Computed values

trimethyl(pyrrolidino)silane adsorbed on amorphous SiO2 with 4.1 F per nm², coverage 0.69 × 10¹⁴ cm⁻², molecular state; r2SCAN+rVV10 (remark: one small patch, and a learned potential made the glass; the surface is metastable, as it has a lower form); shortest nonbonded distance from adsorbate H to surface Si 2.90 Å; largest change in Si-N bond length on adsorption 0.011 Å